Calculated properties

Within HSE, MoTi3N4 [Pmmm] is found to have a computed band gap Eg of 0.00 eV.
In4NP3 [R3m] (+3% biaxial strain in the (0001) plane, other dimensions held) was studied in BEEF-vdW, where its computed band gap Eg equals 0.00 eV.
Within GAM, In7As4Sb3 [R3m] is found to have a formation energy from the elements of -0.07 eV per atom.
Within GGA-PBEsol, TiTa2C2 [Immm] is found to have an electrical resistivity at 300 K of 21.9 μΩ·cm.
Within HSE, MgPbSSe [P-6m2] is found to have a computed band gap Eg of 1.16 eV.
Within GGA-PBEsol, WRu3 [Pmm2] is found to have an electrical resistivity at 300 K of 15.6 μΩ·cm.
Within GGA-PBEsol, RuCuAl4 [P3m1] is found to have a density of states N(E) averaged over approximately EF ± 0.2 eV of 0.546 states/eV per atom, a GH of 64.35 GPa, a Young's modulus (Voigt–Reuss–Hill average) of 162.9 GPa, a c11 of 207.3 GPa, a c12 of 70.23 GPa and a c13 of 72.01 GPa.
Within WC, RbKCa2As2 [P4mm] is found to have a computed minimum direct band gap of 1.559 eV.
SrPbSe2 [C2/m] (on the lattice of SrSnSe2) was studied in GGA-PBEsol (remark: without LO-TO splitting), where its top zone-centre optical mode equals 163 cm^-1.
Within GGA-PBEsol, D022 TaAl3 (remark: doubtful) is found to have an ab-plane electron-phonon resistivity at 300 K of 24.63 μΩ·cm, a ρc (phonon-limited, 300 K) of 23.81 μΩ·cm, a λep of 0.133 and a 300 K electron mean free path of 29.51 nm. In experiments on it, the resistivity is 141.9 μΩ cm.
YZn2Ga2 [I4/mmm] (at 4.5 GPa) was studied in LDA, where its density of states N(E) averaged over approximately EF ± 0.2 eV equals 0.202 states/eV per atom.
Within r²SCAN, Nb2GaAl3 [R-3m] is found to have a formation energy from the elements of -0.33 eV per atom.
Ca4ZnO5 [I4] was studied in vdW-DF-cx, where its volume per atom equals 13.0 Å³/atom.
Within SG4, Y3CoAl3Si2 [P-62m] is found to have a density of states N(E) averaged over approximately EF ± 0.2 eV of 0.280 states/eV per atom, a GH of 79.30 GPa, a Young's modulus (Voigt–Reuss–Hill average) of 189.3 GPa, a c11 of 184.2 GPa, a c12 of 48.20 GPa and a c13 of 67.97 GPa.
Al2SnO5 [Cmcm] was studied in r²SCAN (remark: doubtful), where its orientationally averaged effective hole mass (harmonic average) equals 1.569 m_e.
Within HSE, SrV2O6 [C2/m] is found to have a computed band gap Eg of 4.46 eV.
NbRuBi [F-43m] was studied in AK13, where its orientationally averaged effective hole mass (harmonic average) equals 0.692 m_e.
Within MACE-MPA-0 (machine-learned potential), MgHg3ZnS5 [R3m] is found to have a softest optical mode frequency at q = 0 (negative if unstable) of 22.26 cm^-1.
Mg5S3SeTe [Imm2] (+4.5% shear strain between [100] and [010]) was studied in r²SCAN, where its softest optical mode frequency at q = 0 (negative if unstable) equals 50.13 cm^-1, its average ε∞ equals 4.176 and its long-wavelength refractive index n∞ averaged over polarisation directions equals 2.043.
Within GGA-PBEsol, TaRu3Ga2 [P4/mmm] is found to have a c44 of 100.1 GPa, a Poisson's ratio from the Hill-averaged bulk and shear moduli of 0.300, a polycrystalline longitudinal elastic wave velocity vl of 5.665 km s⁻¹, a polycrystalline shear wave velocity of 3.030 km s⁻¹ and an elastic Debye temperature θD of 416.9 K.
Within evGW0@r2SCAN, Zr3S4Se2 [P3m1] is found to have a computed band gap Eg of 1.52 eV.
Mg2Rh4ZnSi [P4/mmm] was studied in r2SCAN+rVV10, where its computed band gap Eg equals 0.00 eV.
Within PET-MAD-S 1.6+D3(BJ) (machine-learned potential), GaAl2P3 [I-4m2] (-1% biaxial strain in the (001) plane) is found to have an average lattice thermal conductivity at 300 K of 49.87 W/(m·K), an in-plane (⊥ c) lattice thermal conductivity at 300 K of 56.16 W/(m·K) and an average lattice thermal conductivity of the isotopically pure crystal at 300 K of 51.04 W/(m·K).
HfMoSn2S8 [C2/m] (+1.5% biaxial strain in the (010) plane) was studied in TM, where its volume per atom equals 22.5 Å³/atom.